Calculated properties

## initially bare Rh(111), after adsorbing 4.0 S per nm², 0.75 nm² cell
r²SCAN+rVV10 results
remark: r2SCAN+rVV10's magnetism here may be an artefact
Q_Bader (mean, before modification) of surface Rh that ends up bonded to 1 added S: -0.05 e
final-state mean Bader charge of surface rhodium bonded to 1 added S: 0.06 e
pre-modification average Rh–Rh back-bond distance (bonds that remain unbroken) at surface Rh sites that bind 1 added S: 2.668 Å
mean d(Rh–Rh) of intact back bonds, post-modification, surface Rh with 1 added S: 2.692 Å

## initially unpassivated GaAs(110) with fluorine adsorbed to an areal density of 17.7 atoms/nm², cell area 1.35 nm²
r²SCAN+rVV10 results
remark: a rebuilt layer, which a real surface needn't reach
mean Bader charge before the modification, lifted surface As bonded to 4 F of the added atoms: -0.63 e
mean Bader charge after the modification, lifted surface As bonded to 4 F of the added atoms: 2.08 e

## rearranged form of fluorinated hexagonal La₂O₃(0001), with F, after adsorbing 6.7 HF per nm², cell area 1.20 nm²
r²SCAN+rVV10 results
remark: a rebuilt layer, which a real surface needn't reach
mean Bader charge before the modification, lifted surface O bonded to 1 H of the added atoms: -1.37 e
mean Bader charge after the modification, lifted surface O bonded to 1 H of the added atoms: -1.29 e
average length of the intact O–La back bonds before surface modification (lifted surface O bonded to 1 added H): 2.379 Å
mean bond length after surface treatment for the retained back bonds to lanthanum of a lifted surface oxygen atom binding 1 added H: 2.532 Å